First-principles data

formula  symmetry  system  method  remark  volume per atom [A^3/atom]
ordered Sr0.75Ca0.25Br2  I4/mmm  -  r2SCAN+rVV10  -  32
PdCuGa2  P4/mmm  -  r2SCAN  -  14
MnCo2Al3  Cmmm  -  HSE06  not the ground state  13
TaNi5  Cmmm  -  PBEsol  -  11
ordered InAs0.6Sb0.4  R3m  -  r2SCAN  -  31
Zr3Mo2  R-3m  -  r2SCAN+SOC  -  20
In2AlP2As  P3m1  -  r2SCAN  -  25
ZrMoN  P4/nmm  P = 12 GPa  MACE-MPA-0 (machine-learned potential)  -  13